DFT results

BaAl2GeSi (I4/mmm, tetragonal), random solid solution / r2SCAN meta-GGA / formation energy from the elements: -0.4 eV/atom